{"compound": "Hg3 S4 Zn1 (010) surface", "space_group": "Cm, #8", "system": "8.1 Å thick film", "method": "HSE06", "average nearest-neighbor distance [Å]": 2.398, "distance between the top and bottom atomic planes of the slab [Å]": 6.687, "minimum nearest-neighbour distance [Å]": 2.282}
{"compound": "Ge2 Hf1 O6 Ti1", "space_group": "R3m, #160", "system": "neutral Ge vacancy defect (site 2 of 2), 40-atom supercell, referenced to the pure elements", "method": "optB86b-vdW", "remark": "doubtful: it includes the strain energy of another functional's geometry", "defect formation energy [eV]": 1.97}
{"compound": "Cd2 Cu1 Ga1 S1 Te3", "space_group": "Cm, #8", "method": "r²SCAN", "directionally averaged hole effective mass (harmonic mean) [m0]": 0.265, "enthalpy of mixing ΔH_mix from the I-42m end members CuCd2GaTe4 and CuCd2GaS4 [meV/atom]": 22.65}
{"compound": "L12 CrNi3", "space_group": "Pm-3m", "method": "PBEsol+DMFT", "largest persistent d-electron local moment in the paramagnet [Bohr magnetons]": 2.776, "largest instantaneous d-shell magnetic moment [Bohr magnetons]": 3.256}
{"compound": "Mn2ZrWO8", "space_group": "Cmmm", "system": "(010) surface, 10.5 Å film", "method": "optB88-vdW", "remark": "not the ground state", "net magnetic moment μ [μ_B/atom]": 0.67}
{"compound": "beryllium diphosphide", "space_group": "C2/c, #15", "system": "Cl incorporated on the P sublattice (site 1 of 5), 1 out of 48", "method": "r2SCAN+rVV10", "remark": "doubtful: the moment doesn't fit the electron count, so bands are partly filled on this k-mesh", "net spin magnetic moment per cell [Bohr magnetons]": 1, "max. atomic spin moment m_s [Bohr magnetons]": 0.182}
{"compound": "Sc5HfN6", "space_group": "C2/m", "method": "PBEsol", "remark": "without LO-TO splitting", "highest-frequency Γ mode without LO–TO splitting [cm-1]": 638}
{"compound": "Mg1 O5 Ti1 Zr1", "space_group": "Cm, #8", "system": "neutral Ti vacancy defect (site 2 of 2), 48-atom supercell, referenced to the pure elements", "method": "PBEsol", "defect formation energy [eV]": 12.31}
{"compound": "C4 Cr1 Ti3", "space_group": "R-3m, #166", "system": "Ta incorporated on the Ti sublattice (site 2 of 2), 1 out of 12", "method": "PBEsol", "remark": "doubtful: the cells may differ in a second way, such as a distortion that only some of them made, so their differences needn't come from the stated change", "ΔE_sub [eV]": 0.04}
{"compound": "wurtzite LiBr", "space_group": "P63mc", "system": "(10-10) surface, 3.6 Å film", "method": "PBEsol", "valence band maximum below the vacuum level [eV]": 7.22}
{"compound": "Nb3Ir", "space_group": "Pm-3n", "system": "Na substituting for Nb, 1 in 24", "method": "HSE06", "density of states within about 0.4 eV of the Fermi energy [states/eV per atom]": 0.450}
{"compound": "Zr5RuSb3", "space_group": "P63/mcm", "system": "Ge substituting for Sb, 1 in 12", "method": "PBEsol", "density of states within about 0.4 eV of the Fermi energy [states/eV per atom]": 0.707}
{"compound": "Mg4RhAu2Ag", "space_group": "R-3m", "system": "(11-20) surface, 11.3 Å film", "method": "optPBE-vdW", "density of states within about 0.2 eV of the Fermi energy [states/eV per atom]": 0.372}
{"compound": "As1 Ba1 Cd1 F1 (100) surface", "space_group": "P4/nmm, #129", "system": "6.6 Å thick film", "method": "LDA", "theoretical energy gap [eV]": 0.56}
{"compound": "Cr1 Fe3 Ir4 (100) surface", "space_group": "I4/mmm, #139", "system": "9.3 Å thick film", "method": "r²SCAN", "remark": "doubtful", "vacuum work function [eV]": 5.04}
{"compound": "Ge7 Sn1", "space_group": "R3, #146", "system": "neutral Ge vacancy defect (site 2 of 3), 32-atom simulation cell", "method": "r²SCAN", "average outward displacement of the defect's nearest neighbors [Å]": -0.334, "maximum host-atom displacement [Å]": 1.000}